La<sub>3</sub>Cd<sub>2</sub>As<sub>6</sub> [C2/m], r2SCAN-relaxed structure, b < c < a; LAK + Boltzmann transport with a constant mean free path (remark: the same calculation in r2SCAN missed its lab check; the mean Hall coefficient's sign depends on the scattering that is assumed; so anisotropic that a polycrystal's value can lie far from the mean; numerically unsure, as it hardly conducts in one direction); low-field ordinary Hall constant at 295 K, averaged over field directions (positive if hole-like) -17.9 ×10⁻¹⁰ m³/C